Computed values

r2SCAN+rVV10 run on α-cristobalite SiO2(101) with 4.9 single silanols per nm², reaction O-SiH(NMe2)2* + H → O-SiH(NMe2)* + HNMe2 (ligand's removal by a hydrogen atom; following O-H* + SiH(NMe2)3 → O-SiH(NMe2)2* + HNMe2; the grafted Si is bonded to one O of the surface), 1.63 nm² cell (remark: not checked against measurements) finished: adsorption energy before reaction, E(adsorbed) − E(separated) = -0.13 eV, ΔE_rxn from the separated reactants to the separated products = 0.24 eV
HSE06 on r2SCAN geometries run on a-InGaZnO4 obtained at a quenching rate of 3 K ps⁻¹, O atom (bonded to 1 Ga and 3 Zn at 1.85 to 2.12 Å), defect-free, melt-quenched sample 5 (remark: such values missed their lab check; a learned potential made the glass) finished: oxygen-17 quadrupolar coupling C_Q = -3.65 MHz